Simulation summary

Task: estimate the G0W0@ωB97X-D3(BJ)//ωB97X-D3(BJ) result for gaseous POF2 (name: difluorooxophosphorus) (remark: not checked against measurements).
Answer: binding energy of occupied level 7, counted from the highest, with levels of like energy grouped 17.0 eV, binding energy of occupied level 8, counted from the highest, with levels of like energy grouped 17.5 eV, binding energy of occupied level 9, counted from the highest, with levels of like energy grouped 18.5 eV, binding energy of occupied level 10, counted from the highest, with levels of like energy grouped 19.0 eV, binding energy of occupied level 11, counted from the highest, with levels of like energy grouped 19.9 eV and binding energy of occupied level 12, counted from the highest, with levels of like energy grouped 22.0 eV

Task: estimate the G0W0@ωB97X-D3(BJ)//ωB97X-D3(BJ) result for gaseous In(NCO)2 (name: bis(isocyanato)indium) (remark: not checked against measurements).
Answer: binding energy of occupied level 7, counted from the highest, with levels of like energy grouped 16.0 eV, binding energy of occupied level 8, counted from the highest, with levels of like energy grouped 16.9 eV, binding energy of occupied level 9, counted from the highest, with levels of like energy grouped 17.4 eV, binding energy of occupied level 10, counted from the highest, with levels of like energy grouped 17.8 eV, binding energy of occupied level 11, counted from the highest, with levels of like energy grouped 25.9 eV and binding energy of occupied level 12, counted from the highest, with levels of like energy grouped 28.5 eV